Calculated properties

Compound	Symmetry	System	Functional	Remark	Result
ordered Sn₀.₅Ge₀.₅O₂	P4̄2₁m, no. 113	(101) facet	r2SCAN+rVV10	-	surface formation energy 1.4 J m⁻²
CaWF6	R-3m	-	DFT-HSE06	-	calculated E_gap 1.9 eV
IrCaNaH₆	F4̄3m, no. 216	Sr-on-Na substitution	a hydrogen-like model (on r2SCAN's band mass)	a hydrogen-like estimate	deepest defect level from the nearest band edge (HSE06) 0.11 eV; E_C − E_D of the dopant (HSE06) 0.11 eV
KCeGeSe4	P21	-	DFT-r2SCAN	-	G-modulus 12 GPa; Young's modulus E 30 GPa